First-principles data

Compound	Space group	System	Theory	Result
Ga3InPSb3	No. 160	-	PET-OMAD-S (machine-learned potential)	volume per atom 27.6 A^3/atom
W3MoS8	P-6m2	Bi substituting for S (site 1 of 4), 1 in 24	rVV10	unit-cell parameter a 3.220 Å; lattice constant c 25.45 Å; avg. dopant–NN distance (3 neighbors) 2.942 Å; ΔV_atom/V_atom 2.421 %
SeTeW	No. 186	2D sheet, 1-layer-thick film	rVV10	⟨dNN⟩ 2.644 Å; out-of-plane distance between the outermost atoms 3.532 Å; unit-cell parameter a 3.469 Å
sodium silver lithium selenide NaAgLi2Se2	No. 115	-	PET-OMat-S (machine-learned potential)	volume per atom 21.6 A^3/atom